Ni5BiO8 (space group R-3m) was studied in PBE+U, where its cell volume per atom equals 11.4 Å³/atom.

ZnGeN2 (space group R3m) (in the ZnSiN2 lattice) was studied in PBE+D3(BJ), where its K0 equals 240 GPa.

TiVO4 (space group Cmmm) was studied in HSE06+D3(BJ)-ATM, where its net spin moment equals 0.17 Bohr magnetons per atom.

ordered Sn0.25Ge0.75Se (space group Pm) (+1% uniaxial deformation along [100]) was studied in DFT (LDA), where its cell volume per atom equals 22.9 Å³/atom.